PBEsol on r2SCAN+rVV10 geometries run on isolated slab with 8 metal-atom layers built from bulk ferroelectric Pca21 Hf0.5Zr0.5O2 in the (011) orientation, polar c axis, alternate Hf and Zr layers, under -3% biaxial strain, OH⁻/H⁺ capping, 1 of each per 35 Å² cell, OH⁻ on the positive face and H⁺ on the negative face (remark: not checked against measurements; it may have no barrier to the lower form; sensitive to the arrangement of H; only metastable) finished: vacuum level difference between the polar faces (positive minus negative) = 0.92 eV